First-principles data

Calculations on the (1 3 1) face of Ir2Sr3C (#15) (Ir2Sr3C termination above Ir2Sr3C) with r2SCAN meta-GGA yield a surface energy of 0.79 J/m².
Calculations on O on As's site in Cd2SnSiAs4 (I-4) with r2SCAN+rVV10 with HSE06 band edges (remark: further charges may be stable) yield a zero phonon line (electron capture at charge 0) of 0.55 eV, a relaxation energy (electron capture at charge 0) of 0.63 eV, a mean phonon energy (electron capture at charge 0) of 25 meV and a classical barrier to nonradiative capture (electron capture at charge 0) of 0.00 eV.
With r2SCAN meta-GGA, we obtain for C on S's site next to O on S's site in 2H-WS2 (P63/mmc) (remark: C_S–O_S(-1) has its parts in two layers) a binding energy (positive if they attract) (C_S(-1) + O_S(0) → C_S–O_S(-1)) of -0.02 eV.
Calculations on a neutral Mg monovacancy (V_Mg) in normal spinel SnMg2O4 (Mg-rich conditions) with r2SCAN meta-GGA yield a unrelaxed formation energy of 10.75 eV and a change of net moment of 2 μB.
Calculations on the (2 1 1) face of Al2Ni6Tm3 (#229) (Ni6Al2 termination above 2 Tm and, on the other side, 2 Tm termination above 3 Ni) with r2SCAN meta-GGA yield a mean surface energy of 1.92 J/m² and a mean tensile surface stress averaged over directions of 0.8 N/m.
With r2SCAN meta-GGA, we obtain for the (1 1 4) face of In12ScY3 (#123) (In12ScY3 termination above In12ScY3) an outer atoms move out from slab middle (Sc) of -0.23 Å.
Calculations on Cr on In's site in Ba3In2P4 (C2/c) (in the growth that favours it most) with r2SCAN+rVV10 with HSE06 band edges yield a formation energy with Fermi level at valence band top (charge +3) of 0.58 eV, a formation energy with Fermi level at valence band top (charge +2) of 0.23 eV, a formation energy with Fermi level at valence band top (charge +1) of 0.16 eV, a formation energy with Fermi level at valence band top (charge 0) of 0.83 eV, a formation energy with Fermi level at valence band top (charge -1) of 1.79 eV and a formation energy with Fermi level at valence band top (charge -2) of 3.10 eV.
Calculations on a self-localized electron in orthorhombic SiSe2 with r2SCAN+rVV10 (remark: no self-trapped carrier was found) yield a trapping energy of 0.00 eV.
With r2SCAN with HSE06 band edges, we obtain for S on F's site in BaZn(CO3)F2 (P63/m) (in the growth that favours it most) (remark: further charges may be stable) a formation energy with Fermi level in mid gap of 2.49 eV.
With r2SCAN+rVV10, we obtain for the (1 1 0) face of vacancy-ordered double perovskite HfCs2I6 (a half-occupied layer of I termination above Cs2HfI2, from the bulk band edges) an electron affinity of 3.72 eV.
Calculations on dilute F on the P site (F_P) in Ru2SrP2 (#139) with r2SCAN meta-GGA (remark: with a chemical potential of -2.35 eV for the replaced atom) yield a heat of solution from its element of -1.47 eV.
With r2SCAN with HSE06 band edges, we obtain for N on S's site in Cu2Ga2Se3S (C2) a transition level above valence band (0/-1) of 0.05 eV and a transition level below conduction band (0/-1) of 1.49 eV.
Calculations on the (10-10) face of Ta6Mg3O11 (#164) (a half-occupied layer of O termination above MgO) with r2SCAN meta-GGA yield a tensile surface stress averaged over directions of -0.7 N/m.
Calculations on a configurationally random alloy of Pb0.933Ag0.067Te (#225) with r2SCAN+rVV10 yield a volume of 33.4 Å³ per atom.
With r2SCAN meta-GGA, we obtain for the (010) surface of K2Nd(NO3)5·2H2O (Fdd2) (ending in H (out of KOH) over H, O, KO (out of KOH), N, 2 O, O, O, O, O, N, NdNO, N, O, O, O, O, 2 O, N, KOH, H, O, O, H, KOH and N) a surface energy of 0.26 J/m².
Calculations on the O self-interstitial (O_i) in Cd2Na14O9 (#147) with r2SCAN with HSE06 band edges yield a transition level above valence band (+1/0) of 0.59 eV, a transition level below conduction band (+1/0) of 2.29 eV, a transition level above valence band (0/-1) of 2.75 eV and a transition level below conduction band (0/-1) of 0.14 eV.
With r2SCAN meta-GGA, we obtain for the (10-1) surface of La3AlCrS7 (P21) (ending in S over S and La) a surface energy of 0.75 J/m².
With HSE06 hybrid DFT, we obtain for F on the O site (F_O) in CdMgO2 (#166) a transition level above valence band (+1/0) of 2.92 eV and a transition level below conduction band (+1/0) of 0.02 eV.
With r2SCAN with HSE06 band edges, we obtain for a Zr monovacancy (V_Zr) in wurtsalt ZrZnN2 (#156) (reservoirs: phases into which the host would decompose) (remark: further charges may be stable) a formation energy with Fermi level in mid gap of 4.34 eV.
Calculations on Li on the Cd site (Li_Cd) in ZnCdSe2 (#122) (at the defect's most favorable μ limit) with r2SCAN+rVV10 with HSE06 band edges yield a formation energy with Fermi level in mid gap of 0.17 eV.
Calculations on the (2 0 1) face of cubic SiAs2 (As termination above As and 2 Si) with r2SCAN meta-GGA yield a tensile surface stress averaged over directions of 1.5 N/m.
Calculations on a H interstitial defect (H_i) in HgLiCsTe2 (#119) with r2SCAN+rVV10 with HSE06 band edges yield a transition level above valence band (+1/-1) of 1.32 eV and a transition level below conduction band (+1/-1) of 0.18 eV.
With r2SCAN meta-GGA, we obtain for Y2Cr2Si2C (C2/m) a nearest neighbours (Cr–C) of 1.90 Å, a nearest neighbours (Cr–Si) of 2.47 Å and a nearest neighbours (Y–C) of 2.60 Å.
With r2SCAN meta-GGA, we obtain for the (0 0 1) face of Ni4Ge3Si (#11) (Ge termination above Ni and Ni) a surface energy of 1.53 J/m².